Q: What does r²SCAN+rVV10 give for the band of the C-H stretch of CH3 bonded to Si (the higher in wavenumber of 2 such; one mode per cell) at the reacting site after the step SiMe3* → SiMe2* + Me* (earlier: SiMe3(NMe2) dissociates at its bond to NMe2) on pristine Ru(0001) (simulation cell of 1.0 nm²) (remark: such values missed their lab check in r2SCAN+rVV10; the product may have lower forms)?
A: The vibrational frequency in the harmonic approximation is 3016 cm^-1, the anharmonic frequency (Morse estimate) is 2884 cm^-1 and the harmonic frequency with H replaced by D is 2195 cm^-1.

Task: estimate the harmonic transition-state theory on rev-vdW-DF2 result for the reaction AlCpCl* → Al(Cp)* + Cl* on Al/Cu-terminated η2-CuAl(001) (axes b < c < a) (remark: this method missed its lab check on barriers).
Answer: log10(k_f/s⁻¹) at 200 °C 9.8, log10(k_f/s⁻¹) at 300 °C 10.3, log10(k_f/s⁻¹) at 400 °C 10.6 and log10 k_b (s⁻¹ per site, unit coverages) at 300 °C 10.4

Task: estimate the r²SCAN+rVV10 result for the reaction N-H* + TiCl4 → N-TiCl3* + HCl (first ligand exchange) on GaN(101̄0) with NH₂ and H coadsorbed on all surface Ga and N sites, respectively (one per site) (simulation cell of area 0.99 nm²).
Answer: μ_after − μ_before for the surface in this step (per cell, outward component, without any gaseous product) -0.83 e Å

Q: What does HSE06 on r²SCAN geometries give for an O atom (bonded to 1 Ga and 2 Zn; 2.53 Å from the defect) at an O vacancy with one H 2.5 Å away (charge -1; as H on metal; the missing O was bonded to 2 Ga and 2 Zn; the metals nearest to the vacant site are Zn at 1.6 Å, Ga at 2.1 Å, Ga at 2.2 Å, Zn at 2.4 Å and Ga at 3.6 Å) in gallium zinc oxide (amorphous, 2 Ga per 1 Zn) (remark: such values missed their lab check; a learned potential made the glass; metals trap two of the electrons)?
A: The ¹⁷O QCC (C_Q) is 5.39 MHz.